With r2SCAN, we obtain for rhombohedral Zr3Cu2P4 in R-3m a ΔEf of -1.10 eV atom⁻¹.

Calculations on hexagonal strontium oxide (SrO) in P63/mmc with r2SCAN yield a ΔEf of -2.93 eV atom⁻¹. Experiment gives SrO (NaCl type, Fm-3m) a formation enthalpy of -592 kJ/mol (298 K).

With r2SCAN+rVV10, we obtain for MgZnAs2 in Pca21 a ΔEf of -0.38 eV atom⁻¹.

Calculations on rhombohedral Ta2IrAl3 in R-3m with r2SCAN yield a ΔEf of -0.63 eV atom⁻¹.

With r2SCAN, we obtain for tetragonal NdZrSb in I4/mmm a ΔEf of -0.95 eV atom⁻¹.

With r2SCAN, we obtain for trigonal In11(CN2)3N9 in P31m a ΔEf of 0.01 eV atom⁻¹.

With r2SCAN+U+rVV10, we obtain for trigonal Mn3H4As2O8 in P-3 a ΔEf of -1.52 eV atom⁻¹.

Calculations on orthorhombic Ru3PdAl4 in Pmmm with r2SCAN yield a ΔEf of -0.83 eV atom⁻¹.

With r2SCAN+rVV10, we obtain for triclinic vanadyl arsenate (VO(AsO4)) in P-1 a ΔEf of -1.90 eV atom⁻¹.

With r2SCAN, we obtain for tetragonal PaOs2Si2 in I4/mmm a ΔEf of -0.76 eV atom⁻¹.

Calculations on cubic strontium fluoride in Fm-3m with r2SCAN yield a ΔEf of -4.24 eV atom⁻¹. Experimentally, SrF2 (Fm-3m) has a formation enthalpy of -1217 kJ/mol (fluorite).

With r2SCAN, we obtain for monoclinic ZrO(OH)2 in P21/c a ΔEf of -2.35 eV atom⁻¹. Experiment gives ZrO(OH)2 (phase not stated) a formation enthalpy of -337 kcal/mol (298 K).

Calculations on cadmium telluride (CdTe) with r2SCAN yield a ΔEf of -0.57 eV atom⁻¹. Measurements on it find a formation enthalpy of -24.33 kcal/mol (ZnS type, 298 K).

With r2SCAN+rVV10, we obtain for Ba2CuInO3Te in P4/nmm a ΔEf of -2.02 eV atom⁻¹.

Calculations on rhombohedral Mn4Rh3Te4 in R3m with r2SCAN yield a ΔEf of -0.46 eV atom⁻¹.

With r2SCAN+U, we obtain for monoclinic K3Li6BaMn2O8 in C2/c a ΔEf of -1.96 eV atom⁻¹.